First-principles data

low-density amorphous structure of InGaZnO4 at 4.75 grams per cubic centimetre, In atom (bonded to 4 O; to 5 O without the defect; 3.28 Å from the defect) at an O vacancy holding one H (charge -1; as H on metal; the missing O was bonded to 1 In, 1 Ga and 1 Zn; nearest metals Zn at 1.6 Å, Ga at 2.0 Å, In at 2.5 Å, Ga at 3.2 Å and Zn at 3.7 Å); r²SCAN (remark: such values missed their lab check, which had only other elements; a learned potential made the glass; metals trap two of the electrons, and in HSE06 such forms are almost never as stable as charge +1); ¹¹⁵In NMR quadrupolar coupling parameter C_Q -247 MHz; electric field gradient asymmetry parameter 0.23